Si3H8 adsorbed on Ni-terminated δ-Ni2Si(100) (axes b < a < c) precovered with 5.7 Cl per nm², 1.05 nm² cell by rev-vdW-DF2 (remark: an adsorbed state may be short-lived; it may split as it lands) -> d_min(Si–Ni), adsorbate Si to surface Ni 2.28 Å, d_min(H–Ni), adsorbate H to surface Ni 1.55 Å, r_max(Si–H), adsorbate-internal bonds 1.76 Å, r(Si–Si) within the adsorbate 2.35 Å